Formula & Space group & Method & Lowest optical phonon at the zone centre (negative if imaginary) [cm⁻¹] \\
\hline
Pd$_6$SiC$_2$ & P-6 & PET-MAD-S 1.6 (machine-learned potential) & 51.93 \\
PtAuS$_2$ & P2/m & MACE-MPA-0 (machine-learned potential) & 39.85 \\
PdAgCu$_3$ & C2/c & MACE-MPA-0 (machine-learned potential) & 40.01 \\
C$_{12}$H$_{24}$N$_2$Se$_2$ & P-1 & rVV10 & 39.99 \\